Computed values

Q: What does GAM give for TiVC [#11]?
A: The volume is 11.7 Å^3/atom.

Q: What does r2SCAN meta-GGA give for CsCl-type PdCu (ε_biax = -1.5% in the (111) plane)?
A: The lattice parameter a is 2.962 Å, the density is 10.87 g cm⁻³, the mean distance to the closest neighbouring atom is 2.550 Å, the shortest center-to-vertex distance in the Cu coordination polyhedron is 2.550 Å, the largest Cu–ligand distance in the first coordination shell is 2.611 Å and the εzz (z normal to the (111) plane) is 1.168 %.
Experimentally, unstrained PdCu (CsCl type, Pm-3m) has a = 2.99 Å.

Task: estimate the PET-OMAD-S (machine-learned potential) result for Au3Cd2 [#139] (remark: doubtful: it relaxed to a cell whose proportions differ from the given one's by over 8%).
Answer: c44 39.63 GPa, Poisson's ratio νH in the Hill approximation 0.426, polycrystalline longitudinal sound velocity 3.074 km/s, polycrystalline transverse sound velocity 1.101 km/s and Debye temperature from elastic constants 142.3 K

Q: What does r2SCAN+rVV10 give for Pt3TeSe5 [#146]?
A: The DOS within ~0.2 eV of EF is 0.212 states/eV per atom.